First-principles data

Fe3Pd3Mn2 [Pmmm], under biaxial strain of +0.8% in the (001) plane by r2SCAN (remark: not the ground state) => density of states within about 0.2 eV of the Fermi energy 0.572 states/eV per atom, spin polarization P close to the Fermi level -56.06 %, largest atomic spin magnetic moment 3.977 μB, elastic strain energy 1.090 meV atom⁻¹, average in-plane stress (σ_xx + σ_yy)/2 (tensile > 0) 1.598 GPa